Simulation summary

- orthorhombic Rb2Cu2TiTe4 (C222, no. 21), Zn_Cu defect (site 2 of 2), 1/8 substitution: r2SCAN meta-GGA substitution energy 0.33 eV
- Y3TaO7 (Cmcm), Hf substituting for Ta, 1 in 4: r2SCAN meta-GGA (remark: doubtful) substitution energy 1.18 eV
- orthorhombic ordered Ga0.75Al0.25N (Pmm2, no. 25), Si_N defect (next to 1 Al and 3 Ga), 1/16 substitution: DFT-LDA (remark: doubtful: it includes the strain energy of another functional's geometry) substitution energy 6.24 eV
- monoclinic Zr3Pd4Ge2Si2 (C2/m, no. 12), Sb_Si defect, 1/6 substitution: HSE06 hybrid DFT (remark: doubtful: it includes the strain energy of another functional's geometry) substitution energy 0.95 eV
- Ge2Sb4SeTe7 (Pm), I substituting for Te (site 2 of 7), 1 in 14: rev-vdW-DF2 substitution energy 0.02 eV
- cubic KYRuH6 (F-43m, no. 216), Sr_K defect, 1/8 substitution: DFT (PBEsol) substitution energy -1.32 eV
- stannite Cu2CdSiTe4, As_Cd defect, 1/4 substitution: r2SCAN meta-GGA substitution energy 2.32 eV
- cubic ordered Mg0.75Cd0.25S (P-43m, no. 215), Se_S defect, 1/16 substitution: DFT-LDA substitution energy 0.51 eV
- D022 TaAl3, Bi substituting for Al (site 1 of 2), 1 in 27: DFT (PBEsol) substitution energy 3.30 eV
- tetragonal Pb3S2Se (P4/mmm, no. 123), Sb_Pb defect (next to 5 S and 1 Se), 1/12 substitution: DFT (PBEsol) (remark: doubtful) substitution energy 1.01 eV
- tetragonal Ti4NbC4 (I4/m, no. 87), Si_C defect, 1/16 substitution: SevenNet-0 (machine-learned potential) substitution energy 2.75 eV
- trigonal Cs2LiRhCl6 (P-3m1, no. 164), S_Cl defect, 1/18 substitution: HSE06 hybrid DFT substitution energy 2.28 eV
- Ni3Si4 (R-3m), Sn substituting for Si (6-fold site), 1 in 16: DFT-LDA (remark: doubtful: it includes the strain energy of another functional's geometry) substitution energy 0.65 eV
- trigonal YSc2Al3N6 (P-3m1, no. 164), C_N defect (next to 6 Al), 1/24 substitution: DFT-LDA (remark: doubtful: it includes the strain energy of another functional's geometry) substitution energy 4.39 eV
- tetragonal Mg9GaSn2 (P4/mmm, no. 123), Al_Sn defect, 1/8 substitution: PET-MAD-S 1.6 (machine-learned potential) substitution energy 0.61 eV
- β-SeO2 (Pmc21), H substituting for O (site 3 of 3), 1 in 16: DFT-LDA (remark: doubtful: it includes the strain energy of another functional's geometry) substitution energy 2.52 eV
- orthorhombic Pd3Se (Cmcm, no. 63), N_Se defect, 1/8 substitution: DFT (PBEsol) substitution energy 2.56 eV
- tetragonal Hf2Pd9Sn (P4/mmm, no. 123), Zr_Hf defect, 1/4 substitution: HSE06 hybrid DFT substitution energy 0.18 eV
- orthorhombic Ca4AuGa3 (Pmm2, no. 25), Ag_Au defect, 1/4 substitution: optB88-vdW (remark: doubtful: it includes the strain energy of another functional's geometry) substitution energy 1.06 eV
- 2H-BaNiO3, Al_Ni defect, 1/6 substitution: r²SCAN+rVV10 substitution energy -3.84 eV
- Mg2SiO4 (Fd-3m), Sb substituting for Mg, 1 in 16: r2SCAN meta-GGA substitution energy 8.41 eV
- hexagonal BaSr4InAl5 (P-6m2, no. 187), Sn_Al defect (3-fold site), 1/20 substitution: r2SCAN meta-GGA substitution energy -0.86 eV
- tetragonal Ti5Al11 (P4mm, no. 99), Zn_Al defect (site 7 of 7), 1/22 substitution: HSE06 hybrid DFT substitution energy 0.45 eV
- monoclinic CoPd3Si4 (Pm, no. 6), Ni_Co defect, 1/4 substitution: MACE-MPA-0 (machine-learned potential) substitution energy 0.07 eV